Calculated properties

## initially clean Mo(110) with 4.8 S atoms added per nm², recoil ejection of S from the surface, outermost S atom with 3 S-Mo bonds to the surface, 6.297 eV recoil along the outward surface normal, 0.84 nm² cell, 0 K, single trajectory
r2SCAN molecular dynamics results
magnetic moment within the S's atomic spheres (at 8.9 fs): 0.00 μB
magnetic moment within the S's atomic spheres (at 19.91 fs): 0.00 μB
magnetic moment within the S's atomic spheres (at 35.28 fs): 0.67 μB
magnetic moment within the S's atomic spheres (at 52.91 fs): 0.86 μB
magnetic moment within the S's atomic spheres (at 82.58 fs): 1.00 μB